Task: estimate the DFT-LDA result for NiGaAlO4 (Imma, no. 74) (remark: not the ground state).
Answer: largest atomic spin magnetic moment 1.500 μB